Computed values

Pt5Ag in P4/mmm / DFT (PBEsol) / density of states within about 0.4 eV of the Fermi level: 1.222 states/eV per atom
orthorhombic Co-Ga compound Co5Ga6 in Immm, No. 71, (001) surface, film 18.0 angstroms in thickness / DFT (PBEsol) / surface energy: 1.64 J/m2
Ta8Cr in I4/mmm, (110) surface, 20.6 Å film / DFT (PBEsol) / surface energy: 2.58 J/m2
orthorhombic CsRbPdSe2 (cesium rubidium palladium selenide) in Imm2, No. 44, neutral Rb vacancy, 35-site supercell, all Δμ = 0 relative to the elemental phases / DFT (PBEsol) / formation energy: 2.11 eV
SnBi2PbO6 in R3 / WC / calculated band gap: 1.94 eV
trigonal HfTi3Si2C6 in P3m1, No. 156 / TM / calculated widest gap near the Fermi level: 0.763 eV / calculated gap between filled and empty levels: 0.763 eV
tetragonal Tl2MnSnTe4 (thallium manganese tin telluride) in I-42m, No. 121, (100) surface, film 4.2 angstroms in thickness / HISS (remark: not the ground state) / ionization energy: 5.66 eV
trigonal ordered In0.75Al0.25Sb in P3m1, No. 156, neutral Sb antisite on the In site (site 1 of 3), 32-site supercell, all Δμ = 0 relative to the elemental phases / DFT (PBEsol) (remark: doubtful) / formation energy: 1.20 eV
Y2PtSi (yttrium platinum silicide), film, in (001) orientation,, thickness ≈ 7 Å, indices referred to the ordered cell, La substituted for the outermost Y / DFT (PBEsol) / mean distance to the nearest neighbour: 2.759 Å / height between the outermost atoms: 6.307 Å / distance from a replaced site to the nearest atom of the rest of the film: 2.845 Å
CBiO3, neutral C vacancy in a sheet, supercell size: 40 atoms / hybrid DFT (HSE06) (remark: doubtful) / electron affinity: 4.99 eV
hexagonal Y2PdAs2 (yttrium palladium arsenide) in P63mc, No. 186 / DFT (PBEsol) / bulk modulus: 97 GPa
2H-BaNiO3 in P63/mmc, Sb substituting for Ni, 1 in 12 / PBE0 / net spin moment of the cell: 1 μB / largest spin moment on one atom: 0.689 μB